Ge5As2Te8 in C2
functional: r2SCAN+rVV10
ρ_calc: 6.22 g cm⁻³
energy relative to the most stable decomposition products: 26 meV atom⁻¹
cohesive energy: 3.10 eV per atom
lab value: Ge5As2Te8 (trigonal, P-3m1): density = 6.2 g/cm³ (direct measurement)